Calculated properties

When Sr2SnGe3(PO4)6 (space group Cc) is calculated with r2SCANh, the theoretical bandgap is 5.81 eV. When Dion–Jacobson layered perovskite CsBa2Ta3O10 is calculated with hybrid DFT (HSE06), the theoretical bandgap is 3.41 eV. When trigonal AgSbTeO6 (space group P312, trigonal) is calculated with hybrid DFT (HSE06), the theoretical bandgap is 1.89 eV. We ran DFT (r2SCAN) on BaCdH4 (space group Pnma) and found that its theoretical bandgap is 2.94 eV. We ran evGW0 on cubic ordered Ba1.5Sr0.5GaSbO6 (space group Pn-3m, cubic) and found that its theoretical bandgap is 3.03 eV. When BeO (space group R3m) is calculated with hybrid DFT (HSE06), the theoretical bandgap is 9.56 eV. Experiment gives BeO (P63mc) a band gap of 10.6 eV. We ran hybrid DFT (HSE06) on monoclinic CuGe7V8O32 (space group Cm, monoclinic) and found that its theoretical bandgap is 2.73 eV. When Ga7Se10 (space group R32) is calculated with hybrid DFT (HSE06), the theoretical bandgap is 2.56 eV. We ran DFT (r2SCAN) on BaAl2HfO6 (space group P-1) and found that its theoretical bandgap is 5.55 eV. We ran DD-r2SCANH with spin-orbit coupling on monoclinic Ag3Al5S9 (space group P21, monoclinic) and found that its theoretical bandgap is 3.70 eV. When VMoC (space group P21/c) is calculated with DFT (r2SCAN), the theoretical bandgap is 0.00 eV. When VMoC (hexagonal) is measured, the band gap is 0 eV (a metal, no gap). We ran hybrid DFT (HSE06) on tetragonal YAl3S6 (space group P4/ncc, tetragonal) and found that its theoretical bandgap is 3.97 eV. We ran DD-r2SCANH on pure-silica zeolite A (silicon dioxide) and found that its theoretical bandgap is 11.53 eV. As measured, SiO2 (phase not stated) has a band gap of 9.0 eV (300 K). We ran PBE0 on tetragonal ZnZr(PO4)2 (space group I-4m2, tetragonal) and found that its theoretical bandgap is 6.96 eV. We ran DFT (r2SCAN) on trigonal PbAs2O6 (space group P-31m, trigonal) and found that its theoretical bandgap is 3.02 eV. We ran hybrid DFT (HSE06) on orthorhombic IrSiP (space group Pmn21, orthorhombic) and found that its theoretical bandgap is 0.44 eV. When cubic Cs2NaLuH6 (space group Fm-3m, cubic) is calculated with hybrid DFT (HSE06), the theoretical bandgap is 4.19 eV. When Ga2Si2O7 (space group C2/m) is calculated with evGW0, the theoretical bandgap is 7.16 eV. When triclinic Cs5TlTa5VF36 (space group P-1, triclinic) is calculated with DFT (r2SCAN), the theoretical bandgap is 2.96 eV. We ran r2SCAN+U+rVV10 on rhombohedral Co2TaSbO6 (space group R3, rhombohedral) and found that its theoretical bandgap is 2.17 eV. When tetragonal Zn3BeSe4 (space group P-4m2, tetragonal) is calculated with hybrid DFT (HSE06), the theoretical bandgap is 2.94 eV. We ran DD-RSH-CAM with spin-orbit coupling on cubic Ag3Sn5P6 (space group I-43m, cubic) and found that its theoretical bandgap is 0.91 eV. When cristobalite-type boron arsenate (space group I-4, tetragonal) is calculated with DD-r2SCANH with spin-orbit coupling, the theoretical bandgap is 9.07 eV. When cubic zinc(II) selenide (ZnSe) (space group Pm-3n, cubic) is calculated with hybrid DFT (HSE06), the theoretical bandgap is 2.36 eV. Measurements on ZnSe (F-43m) find a band gap of 2.58 eV (298 K, direct). We ran hybrid DFT (HSE06) on SrEr2Te4 (space group P2/m) (remark: 4f levels left out) and found that its theoretical bandgap is 1.27 eV. When Zn23Cr7HfGeN32 (space group Cm) is calculated with hybrid DFT (HSE06), the theoretical bandgap is 2.08 eV. We ran DFT (r2SCAN) on rhombohedral PmAl3 (space group R-3m, rhombohedral) (remark: 4f levels left out) and found that its theoretical bandgap is 0.00 eV. When Sr3Al2Si3O12 (space group Ia-3d) is calculated with hybrid DFT (HSE06), the theoretical bandgap is 6.41 eV. When NaWS4 (space group P2) is calculated with hybrid DFT (HSE06), the theoretical bandgap is 2.24 eV. We ran hybrid DFT (HSE06) on Rb2CuTaTe2Se2 (space group C2/c) and found that its theoretical bandgap is 2.35 eV. We ran DFT (r2SCAN) on tetragonal Y5Ag2Bi (space group I4/mcm, tetragonal) and found that its theoretical bandgap is 0.00 eV. When orthorhombic BiFe2O5 (space group Pbam, orthorhombic) is calculated with r2SCAN+U, the theoretical bandgap is 0.26 eV.